LaAl$_3$O$_6$ [Cmc2$_1$, No. 36] / r2SCAN+rVV10 / ρ 4.45 g cm⁻³ / E$_{coh}$ 6.64 eV/atom
V$_2$Mn$_2$C [P4/nmm, No. 129] / DFT-r2SCAN / largest local moment 3.19 μB / spontaneous magnetization 0.00 T / Fermi-level spin polarization magnitude 0.00 %
AlB$_2$ [P6/mmm, No. 191], non-spin-polarized / DFT-r2SCAN / enthalpy of formation -0.04 eV/atom [experiment: AlB2 (P6/mmm): formation enthalpy = -16 kcal/mol (298 K)]
L10 MnIr [P4/mmm, No. 123] / DFT-r2SCAN / G 151 GPa / Young's modulus 370 GPa
ZrTiCrMn$_2$Ni [Cm, No. 8] / DFT-r2SCAN / calculated energy band gap 0.00 eV
In$_2$AlAsP$_2$ [I-4m2, No. 119] / r2SCAN+rVV10 / ρ 4.46 g cm⁻³ / decomposition energy ΔE$_d$ (compound minus competing phases) 28 meV atom⁻¹ / E$_{coh}$ 3.65 eV/atom
Ba$_2$Sc$_2$Te$_5$ [Cmc2$_1$, No. 36] / DFT-r2SCAN / total magnetic moment per atom 0.00 Bohr magnetons per atom
BiAuHfTe$_4$ [P-3m1, No. 164] / r2SCAN+rVV10 / ρ 8.32 g cm⁻³ / decomposition energy ΔE$_d$ (compound minus competing phases) 116 meV atom⁻¹ / E$_{coh}$ 3.71 eV/atom / DOS at E$_F$ 0.23 per eV per atom
PNO$_5$ [P2$_1$, No. 4] / r2SCAN+rVV10 (remark: the magnetic order is undecided) / largest local moment 0.57 μB / spontaneous magnetization 0.07 T / min(E$_{non}$-FM) − E$_{FM}$ 0.0 meV per magnetic atom
Mn$_2$Pd$_2$ZnAl [P4/mmm, No. 123] / DFT-r2SCAN / volume 14.6 Å3/atom
Zn$_2$BeSe$_3$ [Cmc2$_1$, No. 36] / r2SCAN+rVV10 / volume 20.5 Å3/atom
TiTa$_2$O$_7$ [P2$_1$/c, No. 14] / r2SCAN+rVV10 / volume 11.3 Å3/atom
Fe$_3$N$_3$H$_2$ [P1, No. 1] / DFT-r2SCAN / G 29 GPa / Young's modulus 75 GPa
BaY2Te4 [Pnma] / DFT-r2SCAN / ρ 5.44 g cm⁻³ / decomposition energy ΔE$_d$ (compound minus competing phases) -33 meV atom⁻¹ / E$_{coh}$ 4.62 eV/atom
ordered Hg$_{0.6}$Cd$_{0.4}$Te [C2, No. 5] / r2SCAN+rVV10 / volume 34.7 Å3/atom
NaSr$_8$Ta$_3$O$_{15}$ [P6$_3$/m, No. 176] / DFT-r2SCAN / enthalpy of formation -3.01 eV/atom
Ca$_3$Zr$_2$As$_3$ [I4/mmm, No. 139] / DFT-r2SCAN / largest local moment 0.32 μB / spontaneous magnetization 0.00 T / Fermi-level spin polarization magnitude 0.00 % / min(E$_{non}$-FM) − E$_{FM}$ -7.1 meV per magnetic atom
C$_6$H$_2$O$_2$N$_4$Se$_9$S$_2$ [C2, No. 5] / the Wannier-Mott model (on r2SCAN's masses and permittivity) (remark: by the Wannier-Mott model) / calculated binding energy of the exciton associated with the optical gap 0.23 eV
ScMg3TiSb4 [P3] / r2SCAN+rVV10 / enthalpy of formation -0.59 eV/atom
K$_2$BaMgI$_6$ [Cmc2$_1$, No. 36] / DFT-r2SCAN / volume 46.7 Å3/atom
Nb3Mn20C6 [Fm-3m], double counting: fixed, bands: pbesol, kelvin: 600 / PBEsol+DMFT at 600 K with a fixed double counting / magnetic-ion share of the DMFT DOS at the gap edge where that share is smaller (0 if gapless or if a wide band sets the gap) 0.00 %
AgCuAl$_2$S$_4$ [Pc, No. 7], (011) surface / DFT-r2SCAN / specific surface energy 0.53 J/m²
Ca$_3$FeO$_5$ [P6$_3$/mmc, No. 194], (10-10) surface / DFT-r2SCAN / specific surface energy 0.76 J/m²
YZn2 [Imma], (121) surface / DFT-r2SCAN / specific surface energy 1.21 J/m²